formula	space group	functional	highest Γ-point phonon frequency of the simulation cell [cm^-1]
AlZn2KS4	I-42m	r2SCAN meta-GGA	459.3